PBE predicts that a V_O[0] center in magnesium calcium oxide MgCaO2 (R-3m) (28-atom host supercell, chemical potentials taken from the elemental phases) (remark: doubtful: it includes the strain energy of another functional's geometry) has an E_f of 6.71 eV.
rVV10 gives a Se_S[0] center (site 1 of 3) in Mo4Se5S3 (P1) (24-atom host supercell, chemical potentials taken from the elemental phases) (remark: doubtful: it includes the strain energy of another functional's geometry) an E_f of 0.65 eV.
LDA gives a neutral As vacancy (site 3 of 3) in Al2PAs (P3m1) (48-atom cell, from the pure elements) (remark: doubtful: it includes the strain energy of another functional's geometry) an E_f of 4.09 eV.
LDA gives a C_i[0] center in Si4C3Ge (Amm2) (48-atom host supercell, chemical potentials taken from the elemental phases) (remark: doubtful: it includes the strain energy of another functional's geometry) an E_f of 1.93 eV.
PBE predicts that a V_Se[0] center (site 2 of 3) in W2Se3Te (P3m1) (24-atom host supercell, chemical potentials taken from the elemental phases) (remark: doubtful: it includes the strain energy of another functional's geometry) has an E_f of 2.91 eV.
r²SCAN predicts that a V_Mo[0] center (site 1 of 2) in tantalum tungsten molybdenum phosphide TaWMo2P4 (Amm2) (24-atom host supercell, chemical potentials taken from the elemental phases) has an E_f of 2.19 eV.
optB88-vdW gives a V_Pt[0] center in hafnium platinum selenide HfPtSe4 (P-3m1) (24-atom host supercell, chemical potentials taken from the elemental phases) (remark: doubtful: it includes the strain energy of another functional's geometry) an E_f of 3.24 eV.
SevenNet-l3i5 (machine-learned potential) predicts that a V_Zn[0] center (site 1 of 3) in magnesium zinc oxide MgZnO2 (P3m1) (48-atom host supercell, chemical potentials taken from the elemental phases) has an E_f of 4.02 eV.
SevenNet-0 (machine-learned potential) gives a V_Si[0] center in willemite-II silicon nitride (28-site supercell, μ_N at the N-rich limit) an E_f of 7.66 eV.
PBEsol+D3(BJ) gives a F_i[0] center in rhombohedral aluminum trifluoride (32-site supercell, μ_Al at the Al-rich limit) (remark: doubtful: it includes the strain energy of another functional's geometry) an E_f of 6.03 eV.
SevenNet-l3i5+D3(BJ) (machine-learned potential) predicts that a V_S[0] center (site 2 of 2) in 4H-tin(IV) sulfide (24-site supercell, μ_S at the S-rich limit) has an E_f of 1.74 eV.
LDA gives a V_Sn[0] center (next to 4 Si) in Sn2GeSi5 (Amm2) (32-atom host supercell, chemical potentials taken from the elemental phases) (remark: doubtful: it includes the strain energy of another functional's geometry) an E_f of 2.87 eV.
PET-OMAD-S (machine-learned potential) predicts that a V_C[0] center (next to 3 Ge and 1 Si) in Si2CGe (Pm) (32-atom host supercell, chemical potentials taken from the elemental phases) has an E_f of -0.12 eV.
PET-OMat-S (machine-learned potential) predicts that a neutral S vacancy in PbSnSTe (R3m) (28-atom cell, from the pure elements) has an E_f of 1.84 eV.
PBEsol predicts that a neutral Na-on-Ta antisite in Na2TaNbO6 (R-3) (40-atom cell, from the pure elements) has an E_f of 14.11 eV.
r²SCAN gives a C_N[0] center in TiW2CN2 (P-6m2) (24-atom host supercell, chemical potentials taken from the elemental phases) an E_f of 1.61 eV.
vdW-DF gives a neutral Mg vacancy (site 7 of 9) in Mg17Tl6Al6 (C2) (29-atom cell, from the pure elements) (remark: doubtful: it includes the strain energy of another functional's geometry) an E_f of -0.61 eV.
PBE+D4 gives a Cu_i[0] center in Ga2TeSe (P3m1) (48-atom host supercell, chemical potentials taken from the elemental phases) (remark: doubtful: it includes the strain energy of another functional's geometry) an E_f of 1.36 eV.
PET-OMAD-S (machine-learned potential) predicts that a Nb_Ta[0] center in TaNbAl6 intermetallic (Cmmm) (-0.75% biaxial strain in the (010) plane ({001} in the parent tetragonal cell), 32-atom supercell, referenced to the pure elements) has an E_f of -0.42 eV.
SevenNet-l3i5 (machine-learned potential) gives a V_O[0] center (next to 2 Hf and 1 Zr) in HZO (Cmmm) (24-atom host supercell, chemical potentials taken from the elemental phases) an E_f of 6.90 eV.
PBE gives a V_Ge[0] center in Zn2SnGeO6 (R3) (40-atom host supercell, chemical potentials taken from the elemental phases) an E_f of 9.97 eV.
PET-OMat-S (machine-learned potential) gives a neutral Se-on-S antisite (site 2 of 3) in Mo2S3Se (P-3m1) (36-atom cell, from the pure elements) (remark: doubtful: it includes the strain energy of another functional's geometry) an E_f of 0.41 eV.
PET-MAD-S 1.6 (machine-learned potential) predicts that a neutral N vacancy (site 3 of 4) in YSc2N3 (P2/m) (24-atom cell, from the pure elements) has an E_f of 4.33 eV.
PBE+D3(BJ) predicts that a Ga_In[0] center (next to 1 In and 3 Se) in In2Ga2S3Se (P3m1) (+1.5% biaxial (0001) strain, 32-atom supercell, elemental reference states) has an E_f of -0.26 eV.
BLYP gives a Cu_i[0] center in alpha-tungstic oxide (P4/nmm) (32-site supercell, μ_O at the O-rich limit) (remark: doubtful: it includes the strain energy of another functional's geometry) an E_f of 1.49 eV.
PBEsol gives a Sn_Se[0] center (next to 2 Sn and 1 Zr) in a sheet of Sn2ZrPtS4Se4 (36-atom host supercell, chemical potentials taken from the elemental phases) an E_f of 1.68 eV.
MACE-MPA-0 (machine-learned potential) predicts that an Al_i[0] center in Ta6AlSiC4 (P-6m2) (48-atom host supercell, chemical potentials taken from the elemental phases) has an E_f of 1.33 eV.
SevenNet-0 (machine-learned potential) gives a V_S[0] center in rock-salt lead sulphide (32-site supercell, μ_S at the S-rich limit) an E_f of 1.48 eV.
r²SCAN predicts that a B_i[0] center in C15 ZrMo2 (Fd-3m) (24-site supercell, μ_Zr at the Zr-rich limit) has an E_f of 1.31 eV.
SevenNet-l3i5 (machine-learned potential) predicts that a neutral Hg vacancy in potarite (PdHg) (P4/mmm) (32-atom cell, Pd-rich) has an E_f of 0.31 eV.
PBE+D3(BJ) predicts that a V_Si[0] center in β-NaFeO2-type magnesium silicon nitride (32-atom host supercell, chemical potentials taken from the elemental phases) (remark: doubtful: it includes the strain energy of another functional's geometry) has an E_f of 11.95 eV.
MACE-MPA-0+D3(BJ) (machine-learned potential) gives a neutral Ga-on-In antisite (site 1 of 3) in In3GaO6 (R3) (40-atom cell, from the pure elements) an E_f of -0.27 eV.